DFT results

an adlayer of CH3C on Si-terminated Mo5Si3(110), 1.01 nm² cell
functional: rev-vdW-DF2
remark: at best metastable in rev-vdW-DF2
work function (9.0 per nm²): 3.74 eV
mean Bader charge per adsorbate (9.0 per nm²): -1.43 e

O/Rh(100) with 10.5 O atoms nm⁻² adsorbed on the originally clean surface, surface area of 1.15 nm² per cell
functional: r2SCAN+rVV10
remark: a rebuilt layer, which a real surface needn't reach; its electronic state is in doubt; this method missed its lab check on level shifts
work function: 6.25 eV
change in work function from the unmodified surface: 1.05 eV

TiSi2 [Fddd], unsupported (001) film with a thickness of 0.85 nm, made, cell axes a, b, c in order of increasing length, number of atomic layers: 4
functional: RPBE on rescaled r2SCAN geometries
remark: this method missed its lab check on elements' work functions
work function: 3.54 eV

an adlayer of N(CH3)2 on Co/Si-terminated CoSi(100), 1.17 nm² cell
functional: rev-vdW-DF2
work function (0.9 per nm²): 4.28 eV
mean Bader charge per adsorbate (0.9 per nm²): -0.64 e
work function (1.7 per nm²): 3.91 eV
mean Bader charge per adsorbate (1.7 per nm²): -0.66 e
work function (2.6 per nm²): 3.65 eV
mean Bader charge per adsorbate (2.6 per nm²): -0.65 e

pseudomorphic Os on Rh(111), 2 monolayers
functional: r2SCAN+rVV10
remark: the slab's magnetism may be an artefact
work function: 5.41 eV
shortest distance from the first layer to substrate Rh: 2.66 Å
Bader charge per atom of the first layer: 0.12 e
magnitude of the top layer's Hirshfeld spin moment per atom: 0.01 μB
top layer's d-band centre relative to the Fermi level: -2.00 eV

adlayer of Cp on Ni-terminated δ-Ni2Si(100) (axes b < a < c), in-plane cell area 1.57 nm²
functional: rev-vdW-DF2
work function (2.5 per nm²): 4.05 eV
mean Bader charge per adsorbate (2.5 per nm²): -0.32 e
work function (3.2 per nm²): 4.08 eV
mean Bader charge per adsorbate (3.2 per nm²): -0.38 e
work function (3.8 per nm²): 4.10 eV
mean Bader charge per adsorbate (3.8 per nm²): -0.42 e

Al3Sc [Pm-3m], unsupported (100) film with a thickness of 3.06 nm, made, 15-atomic-layer slab with two Al-terminated surfaces
functional: RPBE on rescaled r2SCAN geometries
remark: this method missed its lab check on elements' work functions
work function: 4.25 eV

RhAl [Pm-3m], free-standing 1.05 nm thick (110) film, 5 atomic layers, with 8 H atoms/nm² adsorbed in an ordered layer on the top face
functional: RPBE on rescaled r2SCAN geometries
remark: this method missed its lab check on elements' work functions
work function (mean of the top and bottom faces): 4.71 eV

bare molybdenum(110), full inhibitor layer of butanethiol (bound by BuSH → C4H9S* + ½ H2), supercell area 1.54 nm², surface density 5.9 molecules per nm²
functional: r2SCAN+rVV10
work function: 2.61 eV

H/Ni(111) with 6.4 H atoms nm⁻² adsorbed on the originally clean surface, surface area of 0.62 nm² per cell
functional: r2SCAN+rVV10
remark: this method missed its lab check on level shifts
work function: 5.07 eV
change in work function from the unmodified surface: 0.12 eV

Cu [Fm-3m], free-standing 0.83 nm thick (111) film, 4 atomic layers
functional: RPBE on rescaled r2SCAN geometries
remark: this method missed its lab check on elements' work functions
work function: 4.55 eV

W [Im-3m], unsupported (110) film with a thickness of 4.04 nm, made, 18 monolayers
functional: RPBE on rescaled r2SCAN geometries
remark: this method missed its lab check on elements' work functions
work function: 4.65 eV